DFT results

[mBEEF] orthorhombic lanthanum orthotantalate, Cu on the Ta site, site fraction 1/4 (remark: doubtful: it includes the strain energy of another functional's geometry): energy of substitution = 12.05 eV
[MACE-MPA-0 (machine-learned potential)] Sr3PtAlIn2Sn2 (Amm2, #38): bulk modulus = 45 GPa
[hybrid DFT (HSE06)] Ti2GaGe3, (010)-oriented film, thickness ≈ 11 Å, indices referred to the ordered cell: work function φ = 4.54 eV
[DFT (r2SCAN)] TiFeP (P-62m), S substituting for P (next to 3 Fe and 6 Ti), 1 in 9: energy of substitution = 0.47 eV
[r2SCAN+rVV10] MgZnO2 (P-421m), neutral O vacancy (next to 3 Mg and 1 Zn), 32-atom cell: calculated widest DOS gap near the Fermi level EF = 1.602 eV, calculated energy gap between occupied and unoccupied states = 1.602 eV; vs measured: Mg0.5Zn0.5O (alloy): band gap = 4.5 eV (film)
[hybrid DFT (HSE06)] Ag6Al, (101) film, about 9 Å thick ({771} on the underlying cubic axes) (remark: doubtful): electronic density of states near the Fermi level (within about 0.2 eV) = 0.260 states/eV per atom
[DFT (PBEsol)] In5CN4 (I4/m, #87): electronic density of states near the Fermi level (within about 0.4 eV) = 0.389 states/eV per atom
[DFT (r2SCAN)] Mg4Ta3TiN8 (R-3m, #166), neutral N vacancy defect (next to 3 Mg, 2 Ta and 1 Ti), supercell size: 32 atoms: mean outward displacement of first-shell atoms from the defect site = 0.037 Å, largest displacement of a host atom = 0.051 Å
[r2SCAN+D3(BJ)-ATM] AuAg5In2 (Pbam, #55), neutral Au vacancy defect, supercell size: 32 atoms: electronic density of states near the Fermi level (within about 0.4 eV) = 0.286 states/eV per atom
[hybrid DFT (HSE06)] chalcopyrite CuBSe2 (I-42d, #122), (110) surface plane, 9.3 Å thick: electron affinity χ = 3.62 eV
[PBEsol+D3(BJ)] Na2BiInSe4 (P2/m, #10), neutral Na vacancy defect (site 2 of 2), supercell size: 32 atoms (remark: doubtful): net spin magnetization integrated over the cell = 0.398 μB, maximum atom-resolved spin moment = 0.036 μB
[DFT (r2SCAN)] CdGa2SnAs4 (I-42m, #121), Bi on the Sn site, site fraction 1/5 (remark: doubtful): net spin magnetization integrated over the cell = 0.250 μB, maximum atom-resolved spin moment = 0.032 μB